Calculations on oxygen substituting for arsenic complexed with oxygen substituting for arsenic in zinc-blende AlAs in F-43m, #216 (charge state +2, C_2v symmetry) with RPBE at r2SCAN's lattice (remark: further local modes may be missing) yield a mean distance from O to 3 Al neighbours (for the other of the defect's two O, 64-site cell, one k-point) of 1.935 Å and a mean distance from O to 3 Al neighbours (for one of the defect's two O, 64-site cell, one k-point) of 1.935 Å.